First-principles data

HSE06 run on (La, Nb)-codoped t-Hf₀.₅Zr₀.₅O₂ (P42/nmc) with dopants on 12.5% and 12.5% of cation sites, respectively, stress-free, one quasi-random Hf12Zr12La4Nb4O64 cell (remark: not checked against measurements; the tetragonal cell is distorted, and is tetragonal only on average) finished: shortest edge length of the pseudo-cubic unit cell = 5.146 Å, pseudocubic lattice parameter b_pc, with a_pc ≤ b_pc ≤ c_pc = 5.159 Å, long-axis lattice parameter of the pseudocubic cell = 5.293 Å
LAK on r2SCAN geometries run on GaAs (F-43m) with Bi on 1.56% of the As sites (3.4×10²⁰ cm⁻³), periodic array of neutral dopants, at the undoped r2SCAN lattice, no spin-orbit coupling (remark: not checked against measurements) finished: cell volume times rms matrix element of the dopant potential between conduction states separated by 0.96 Å⁻¹ and lying 0.43 eV from the band edge = 40 eV Å³
r2SCAN on r2SCAN+rVV10 geometries run on clean (001)-oriented C54 TiSi₂ surface, C atom (bonded to 3 H and C, and to Ti of the surface; one of 2 alike) of intact adsorbed GaEt3, coverage 0.64 per nm² (remark: the thin slab distorts; the surface is metastable, as it has a lower form; at best metastable, as a reacted form is lower) finished: ground-state Bader charge of C = -0.06 e, Bader charge on C in the core-hole state, including the charge of the hole = -1.12 e, adsorbate Bader electron gain in the core-hole state (overstates charge transfer) = 0.43, initial-state C 1s CLS range over like atoms (max − min) = 0.06 eV
r2SCAN+rVV10 run on a free-standing (001) film of 4 cation layers cut from β (C2/m) Ga2O3, indexed on a 12.2 × 3.0 × 5.8 Å cell, bare (remark: this method missed its lab check; it may have no barrier to the lower form; only metastable) finished: bulk-referenced out-of-plane strain between cation planes 1 and 2 (labeled from the higher-vacuum-level side) = 1.5 %, bulk-referenced out-of-plane strain between cation planes 2 and 3 (labeled from the higher-vacuum-level side) = 2.1 %, bulk-referenced out-of-plane strain between cation planes 3 and 4 (labeled from the higher-vacuum-level side) = 6.1 %
r2SCAN on r2SCAN+rVV10 geometries run on amorphous Al₂O₃ with 7.2 OH groups/nm², intact adsorbed BMe3, coverage 0.90 per nm² (remark: one small patch, and a learned potential made the glass; the surface is metastable, as it has a lower form) finished: vacuum level (VL) shift due to the adsorbate, referenced to the adsorbate-free surface = 0.59 eV
harmonic transition-state theory on rev-vdW-DF2 run on reaction Rh(acac)(CO)2* + O* → Rh(CO)2* + CH3C(O)2CHC(CH3)O* on Rh(211), acac: acetylacetonate (remark: this method missed its lab check on barriers) finished: log10 of the forward rate constant in s⁻¹ at 200 °C, per site at unit coverages = -9.5, log10 of the forward rate constant in s⁻¹ at 300 °C, per site at unit coverages = -5.9, log10 of the forward rate constant in s⁻¹ at 400 °C, per site at unit coverages = -3.3, log10 of the reverse rate coefficient in s⁻¹ per surface site at 300 °C, for unit coverages of the reacting species = 1.0
HSE06+rVV10 on r2SCAN+rVV10 geometries run on one Ta adatom on free-standing monolayer 1H-MoS₂ with one Mo replaced by Nb, where it lands, in a periodic sheet of 81 atoms finished: absolute HOMO level on the vacuum scale, atom side = -4.92 eV, ε_LUMO relative to E_vac on the atom's side = -4.12 eV
PBE0-D3(BJ) run on gas-phase reaction CdCl2 → CdCl + Cl finished: Cd-L bond length in the reactant (L = leaving ligand, bound through Cl) = 2.262 Å, cumulative Wiberg-Mayer bond order of the leaving ligand to the remaining fragment = 0.51, reciprocal of the compliance constant of the bond that breaks = 232 N/m, net Bader charge on the leaving group in the reactant = -0.54 e, electronic dissociation energy to frozen fragments = 385 kJ/mol
r2SCAN on HSE06 geometries run on monoclinic InGaZnO₄ [P2/m], Ga–N complex (Ga_Zn–N_O), Ga and Zn ordered in rows, charge +1, spin 1/2, on the O site with 2 Ga and 2 Zn at a mean 2.03 Å, about Cs symmetry, nucleus: O with 2 Ga at 1.91 Å and 1 Zn at 2.02 Å, 2.88 Å from the atom with the most spin (remark: in a test radical the isotropic part was over 25% off the all-electron value) finished: ¹⁷O hyperfine coupling (A_xx + A_yy + A_zz)/3 = -10.7 MHz, ¹⁷O dipolar hyperfine coupling T (A∥ = a_iso + 2T) = -3.99 MHz
scalar-relativistic ωB97M-V run on an isolated pair of neutral O and Rb atoms, lowest electronic state found, head-on collision, by centre-of-mass energy (remark: not checked against measurements) finished: closest-approach distance at 1000 eV = 0.4241 Å, closest-approach distance at 3000 eV = 0.2747 Å
LDA + Landauer transport run on Mn at the Σ17 (410)[001] symmetric tilt grain boundary in fcc Cu, substituting for Cu, 3.79 solute atoms per nm² (remark: the same calculation in r2SCAN missed its lab check on pure metals' clean boundaries; the functionals differ widely on the added resistance; what a magnetic solute adds depends strongly on the functional; may not be converged) finished: RA_doped − RA_clean = 0.070 fΩ m², area-normalized resistance = 0.195 fΩ m², mean electron reflection probability = 18.2 %, Landauer conductance per unit area = 0.9321 ×10¹⁵ S/m²
rev-vdW-DF2//r2SCAN+rVV10 run on HF-adsorbed β-Si₃N₄(0001) (5.3 HF per nm², starting termination 6.0 F and 6.0 NH per nm²), 1.50 nm² cell (remark: a rebuilt layer, which a real surface needn't reach) finished: shift of the vacuum level from the unmodified surface, relative to the potential deep in the slab = -0.22 eV